Calculated properties

According to GW (G0W0@LDA), MoSeTe [P6₃mc, #186] (P = 4 GPa) (remark: doubtful) has a calculated bandgap energy of 0.69 eV.